BLYP predicts that LaZrCu (space group Cmcm, #63) has a density of states N(E) averaged over approximately EF ± 0.2 eV of 1.015 states/eV per atom. r2SCAN predicts that the (11-20) surface of SrPtAl2 (space group R-3m) (10.8 Å film) (remark: doubtful) has a density of states N(E) averaged over approximately EF ± 0.2 eV of 0.625 states/eV per atom. LDA gives a (110) film of YPd2Sn (about 7 Å thick, with Rh for the outermost Pd) a density of states N(E) averaged over approximately EF ± 0.2 eV of 0.768 states/eV per atom. LDA predicts that NbAuAl (space group P-6m2, #187) has a density of states N(E) averaged over approximately EF ± 0.2 eV of 0.657 states/eV per atom and an avg. Fermi velocity vF of 2.697 10⁵ m/s. r2SCAN gives a (10-10) slab of Nb10Ge7 (space group P-31m, #162) (13.4 Å film) a density of states N(E) averaged over approximately EF ± 0.2 eV of 0.624 states/eV per atom. TM predicts that the (010) surface of SrCa2Au (space group Pnma) (14.9 Å film) has a density of states N(E) averaged over approximately EF ± 0.2 eV of 0.929 states/eV per atom. PBEsol gives MgW4Ir5 (space group P4/mmm, #123) a density of states N(E) averaged over approximately EF ± 0.2 eV of 0.462 states/eV per atom, a shear modulus (VRH average) of 164.6 GPa, an isotropic Young's modulus in the Voigt–Reuss–Hill (VRH) scheme of 414.4 GPa, a C11 of 612.4 GPa, a C12 of 87.68 GPa and a C13 of 197.3 GPa. r2SCAN predicts that a (11-20) slab of Mg3TiRh4 (space group R-3m, #166) (4.3 Å film) has a density of states N(E) averaged over approximately EF ± 0.2 eV of 0.690 states/eV per atom. PBEsol gives a (100) slab of Fe2Pd3Ni (space group C2/m, #12) (11.8 Å film) a density of states N(E) averaged over approximately EF ± 0.2 eV of 0.830 states/eV per atom, a spin polarisation near the Fermi level of -61.44 % and a maximum site-projected spin moment of 3.260 μ_B. PBEsol predicts that a (010) slab of Zr2CoSi (space group Pmc21, #26) (10.6 Å film) has a density of states N(E) averaged over approximately EF ± 0.2 eV of 1.086 states/eV per atom. PBEsol gives a (001) film of MgV5Ru6 (about 13 Å thick ({110} on the underlying cubic axes)) a density of states N(E) averaged over approximately EF ± 0.2 eV of 0.913 states/eV per atom. SCAN+rVV10 gives Ti3Mo2Al (space group P4/mmm) a density of states N(E) averaged over approximately EF ± 0.2 eV of 0.945 states/eV per atom. HSE06 gives a (11-20) slab of V2RhC (space group P63/mmc, #194) (4.2 Å film) a density of states N(E) averaged over approximately EF ± 0.2 eV of 0.501 states/eV per atom. HSE06 gives a (100) slab of Au2Zn3 (space group Fdd2, #43) (4.6 Å film) a density of states N(E) averaged over approximately EF ± 0.2 eV of 0.332 states/eV per atom. r2SCAN predicts that a (11-20) film of CuFeSb (about 8 Å thick, with Pd for the outermost Cu) has a density of states N(E) averaged over approximately EF ± 0.2 eV of 0.565 states/eV per atom, a spin polarisation near the Fermi level of -14.64 % and a maximum site-projected spin moment of 3.215 μ_B. r2SCAN gives Ru4FeAl5 (space group P4/mmm) a density of states N(E) averaged over approximately EF ± 0.2 eV of 0.608 states/eV per atom, a spin polarisation near the Fermi level of -11.58 % and a maximum site-projected spin moment of 2.428 μ_B. r²SCAN+SOC predicts that a (10-11) slab of Ca3Sn (space group P63/mmc, #194) (8.2 Å film) has a density of states N(E) averaged over approximately EF ± 0.2 eV of 0.911 states/eV per atom. LDA predicts that HfTiCu (space group P4/nmm, #129) has a density of states N(E) averaged over approximately EF ± 0.2 eV of 0.635 states/eV per atom. r²SCAN+rVV10 gives Pt3TeSe5 (space group R3, #146) a density of states N(E) averaged over approximately EF ± 0.2 eV of 0.212 states/eV per atom. HSE06 predicts that the (101) surface of La2BiTe (space group I41/amd) (11.6 Å film) has a density of states N(E) averaged over approximately EF ± 0.2 eV of 0.348 states/eV per atom. vdW-DF3-opt2 gives the (110) surface of Zr2TiNbN4 (space group P4mm) (8.9 Å film) a density of states N(E) averaged over approximately EF ± 0.2 eV of 0.404 states/eV per atom. SCAN+rVV10 gives NbPt2Pd6 (space group C2/m) a density of states N(E) averaged over approximately EF ± 0.2 eV of 0.839 states/eV per atom. r²SCAN+rVV10 gives a (010) slab of Sc2PdCuAl4 (space group Amm2, #38) (10.3 Å film) a density of states N(E) averaged over approximately EF ± 0.2 eV of 0.435 states/eV per atom. rev-vdW-DF2 gives the (11-20) surface of TaNbCN (space group P3m1) (8.9 Å film) a density of states N(E) averaged over approximately EF ± 0.2 eV of 0.546 states/eV per atom. PBEsol predicts that a (110) film of Ti2MoAl (about 14 Å thick, with W for the outermost Ti) has a density of states N(E) averaged over approximately EF ± 0.2 eV of 0.659 states/eV per atom. BEEF-vdW predicts that the (110) surface of NiZnAl4 (space group I41/amd) (6.1 Å film) has a density of states N(E) averaged over approximately EF ± 0.2 eV of 0.462 states/eV per atom. HSE12 gives a (110) slab of MgZrAg (space group P4/nmm, #129) (11.6 Å film) a density of states N(E) averaged over approximately EF ± 0.2 eV of 0.521 states/eV per atom. r²SCAN+rVV10 predicts that a (100) slab of MgNiSi (space group P4/nmm, #129) (3.8 Å film) has a density of states N(E) averaged over approximately EF ± 0.2 eV of 0.589 states/eV per atom. r2SCAN predicts that the (11-20) surface of SrMgPdAg (space group R3m) (9.2 Å film) (remark: doubtful) has a density of states N(E) averaged over approximately EF ± 0.2 eV of 0.445 states/eV per atom. vdW-DF2 gives a (001) slab of TiMoSi (space group Pnma, #62) (12.0 Å film) a density of states N(E) averaged over approximately EF ± 0.2 eV of 0.660 states/eV per atom. N12 gives a (10-11) film of HfB2 (about 15 Å thick) a density of states N(E) averaged over approximately EF ± 0.2 eV of 0.185 states/eV per atom. PBEsol gives a (110) slab of Ti3Co2 (space group P4/mmm, #123) (4.2 Å film) (remark: doubtful: two programs disagree under PBEsol) a density of states N(E) averaged over approximately EF ± 0.2 eV of 1.046 states/eV per atom and a maximum site-projected spin moment of 0.000 μ_B.